Simulation summary

Calculations on LiTl₃Te₂S₆ in C2/m with DFT (r2SCAN) yield an electron effective mass m* of 0.17 m_0.